Simulation summary

DFT-HSE06 predicts that a Ga dangling bond with N_3 back-bonding and an added F, near the Si₃N₄/GaN interface on the polar faces (0.6 Å into the GaN from interface 1, the Ga face, (0001), of GaN against Si3N4) (remark: one site in one model; a metastable level; the glass itself may hold the carrier; a lower structure may be missing; the passivant also bonds to other atoms; involves a charge at which the stack's own anions bond to each other; the carrier is trapped on other atoms nearby; this method missed its lab check) has a transition level above valence band of GaN (+2/+1) of 0.75 eV and a transition level above valence band of GaN (+2/0) of 0.69 eV. TASK gives near-interfacial oxygen vacancy in the Al₂SiO₅/GaN(0001) system (5.0 Å into the amorphous Al2SiO5 from interface 1, the Ga face, (0001), of GaN against Al2SiO5, at a site bonded to 2 Al + 1 Si) (remark: one site in one model; a metastable level in HSE06; not converged with the cell's size; a lower structure may be missing; the same calculation in HSE06 missed its lab check) a transition level above valence band of GaN (+2/+1) of 3.01 eV. TASK gives near-interfacial nitrogen vacancy in the SiO₂/GaN(11̄00) system (0.5 Å into the GaN from interface 1) (remark: one site in one model; a metastable level in HSE06; includes a wider rearrangement of the stack; the same calculation in HSE06 missed its lab check) a transition level above valence band of GaN (+2/+1) of 0.94 eV. TASK gives near-interfacial oxygen vacancy in the HfO₂/GaN(0001) system (3.0 Å into the amorphous HfO2 from interface 1, the Ga face, (0001), of GaN against HfO2, at a site bonded to 3 Hf) (remark: one site in one model; one charge is only metastable; the glass itself may hold the carrier; includes a wider rearrangement of the stack; the defect moves or rebonds away from this site; a lower structure may be missing; the same calculation in HSE06 missed its lab check) a transition level above valence band of GaN (+2/+1) of 3.71 eV. HISS predicts that an Al-vacancy defect near the interface of pseudomorphically strained Al₀.₅Ga₀.₅N on GaN(0001) (3.5 Å into the Al0.5Ga0.5N from interface 2, the N face, (000-1), of GaN against Al0.5Ga0.5N, at a site bonded to 4 N) (remark: one site in one model; a metastable level in HSE06; the defect moves or rebonds away from this site; a broken-symmetry spin state; the same calculation in HSE06 missed its lab check) has a transition level above valence band of GaN (+2/+1) of 0.31 eV. HISS gives C on N's site near the interface of Al2O3 on GaN(0001) (1.5 Å into the GaN from interface 1, the Ga face, (0001), of GaN against Al2O3) (remark: one site in one model; a metastable level in HSE06; includes a wider rearrangement of the stack; its depth differs with its charge; the same calculation in HSE06 missed its lab check) a transition level above valence band of GaN (+3/+2) of 1.36 eV.